Calculated properties

crystal; symmetry; system; theory; unit-cell parameter c [Å]; ρ [g/cm³]; average nearest-neighbor distance ⟨d_NN⟩ [Å]; distance from tellurium to the closest atom in its first coordination shell [Å]; maximum distance from Te to its first-shell neighbors [Å]; out-of-plane strain normal to (10-10) [%]
Pb2SnSe2Te; P-3m1; +4.5% biaxial strain in the (10-10) plane; r2SCAN; 11.30; 7.093; 3.103; 3.276; 3.296; -3.832